Computed values

According to PET-OMat-S (machine-learned potential), the neutral Ca vacancy (site 2 of 2) in Ca$_{4}$In$_{4}$SbAs$_{3}$ (R3m) (24-atom supercell, referenced to the pure elements) has a defect formation enthalpy ΔH$_{f}$ of 2.62 eV.
At the PBE level, a neutral Si-on-Pb antisite defect (next to 1 Si) in a sheet of Pb$_{3}$SiC$_{2}$ (24-atom supercell, referenced to the pure elements) (remark: doubtful: it includes the strain energy of another functional's geometry) shows a defect formation enthalpy ΔH$_{f}$ of 0.81 eV.
At the PET-OMat-S (machine-learned potential) level, a neutral Te-on-Se antisite defect in Cd$_{3}$Hg$_{3}$Se$_{2}$STe$_{3}$ (Cm) (36-atom supercell, referenced to the pure elements) shows a defect formation enthalpy ΔH$_{f}$ of 0.09 eV.
According to SevenNet-l3i5 (machine-learned potential), a neutral F interstitial in trigonal Te (P3221) (27-atom cell, from the pure elements) (remark: doubtful: it includes the strain energy of another functional's geometry) has a defect formation enthalpy ΔH$_{f}$ of -1.50 eV.
At the PET-OMat-S+D3(BJ) (machine-learned potential) level, the neutral Al vacancy (3-fold site) in Al$_{2}$CS (R3m) ((0001) biaxial strain ε = -2% (indexed on the ordered crystal's axes), 28 atoms per cell, elemental reference states) shows a defect formation enthalpy ΔH$_{f}$ of 6.15 eV.
According to r²SCAN, a neutral O vacancy (4-fold site) in Zr3SiO8 (P-43m) (48-atom cell, from the pure elements) has a defect formation enthalpy ΔH$_{f}$ of 6.46 eV.
At the PET-MAD-S 1.6 (machine-learned potential) level, the neutral Ir vacancy in RuIr$_{2}$Si$_{6}$ (P$\bar{3}$m1) (36-atom supercell, referenced to the pure elements) (remark: doubtful: it relaxed to a cell whose proportions differ from the given one's by over 8%) shows a defect formation enthalpy ΔH$_{f}$ of 2.15 eV.
According to PBE+D3(BJ), a neutral K vacancy (next to 3 Br and 3 Cl) in K3Cl2Br (P-6m2) (24-atom cell, from the pure elements) (remark: doubtful: it includes the strain energy of another functional's geometry) has a defect formation enthalpy ΔH$_{f}$ of 5.12 eV.
According to SevenNet-0 (machine-learned potential), neutral interstitial P in Ga$_{2}$Al$_{3}$P$_{3}$As$_{2}$ (Imm2) (30-atom supercell, referenced to the pure elements) has a defect formation enthalpy ΔH$_{f}$ of 2.08 eV.
At the optB88-vdW level, neutral interstitial S in HfZrS$_{4}$ (P2/m) (24-atom supercell, referenced to the pure elements) (remark: doubtful: it includes the strain energy of another functional's geometry) shows a defect formation enthalpy ΔH$_{f}$ of 1.29 eV.
At the PBEsol level, a neutral Si-on-Mo antisite defect in MoSi$_{3}$C$_{4}$ (P3m1) (32-atom supercell, referenced to the pure elements) shows a defect formation enthalpy ΔH$_{f}$ of -0.43 eV.
At the PBE+D3(BJ) level, the neutral Se vacancy in WTaS$_{2}$Se$_{2}$ (P$\bar{6}$m2) (24-atom supercell, referenced to the pure elements) shows a defect formation enthalpy ΔH$_{f}$ of 2.53 eV.
According to r²SCAN, a neutral interstitial N atom in Ti$_{5}$Ge$_{3}$ (P6$_{3}$/mcm) (32-atom supercell, Ge-rich conditions) has a defect formation enthalpy ΔH$_{f}$ of -3.99 eV.
At the MACE-MPA-0 (machine-learned potential) level, the neutral Mg vacancy (site 2 of 2) in Mg$_{2}$GeO$_{4}$ (P$\bar{3}$m1) (28-atom supercell, referenced to the pure elements) shows a defect formation enthalpy ΔH$_{f}$ of 9.41 eV.
At the SevenNet-l3i5 (machine-learned potential) level, neutral interstitial Ge in Sn$_{2}$GeSiO$_{8}$ (C2) (24-atom supercell, referenced to the pure elements) shows a defect formation enthalpy ΔH$_{f}$ of 0.91 eV.
At the PBE level, neutral interstitial Sn in Ag$_{6}$InSn (P4/mmm) (32-atom supercell, referenced to the pure elements) (remark: doubtful) shows a defect formation enthalpy ΔH$_{f}$ of 2.37 eV.
According to SevenNet-l3i5 (machine-learned potential), a neutral Ga-on-Mg antisite defect in inverse spinel MgGa$_{2}$O$_{4}$ (Imma) (28-atom supercell, referenced to the pure elements) has a defect formation enthalpy ΔH$_{f}$ of 3.08 eV.
At the MACE-MPA-0 (machine-learned potential) level, a neutral Cu-on-Ag antisite defect in AgCuI$_{2}$ (P3m1) (36-atom supercell, referenced to the pure elements) shows a defect formation enthalpy ΔH$_{f}$ of 0.23 eV.
According to PBE, a neutral As vacancy in Mg3AsSb (Pmm2) (30-atom cell, from the pure elements) has a defect formation enthalpy ΔH$_{f}$ of 3.15 eV.
According to SCAN, the neutral Cd vacancy (site 4 of 4) in PbCd$_{2}$SeTe$_{2}$ (Cm) (36-atom supercell, referenced to the pure elements) (remark: doubtful: it includes the strain energy of another functional's geometry) has a defect formation enthalpy ΔH$_{f}$ of 2.34 eV.
According to optB88-vdW, neutral interstitial Pt in 1T-PtTe$_{2}$ (27-atom supercell, Te-rich conditions) (remark: doubtful: it includes the strain energy of another functional's geometry) has a defect formation enthalpy ΔH$_{f}$ of 3.11 eV.
At the GFN1-xTB (tight binding) level, a neutral Rh vacancy (site 2 of 2) in Rh (P63/mmc) (36-atom cell, from the pure elements) shows a defect formation enthalpy ΔH$_{f}$ of 0.82 eV.
At the PBEsol level, the neutral Sb vacancy in InGa$_{2}$SbAs$_{2}$ (P3m1) (24-atom supercell, referenced to the pure elements) shows a defect formation enthalpy ΔH$_{f}$ of 2.47 eV.
At the LDA level, a neutral H interstitial in NbC (F-43m) (32-atom cell, C-rich) (remark: doubtful: it includes the strain energy of another functional's geometry) shows a defect formation enthalpy ΔH$_{f}$ of -0.44 eV.